First-principles data

Calculations on CrAgCaCl$_{6}$ [P$\bar{3}$1c, #163] with r2SCAN+U shifted to the HSE06 gap yield an ordinary refractive index at 589 nm of 1.97 and a RI at 589 nm (along c) of 1.96.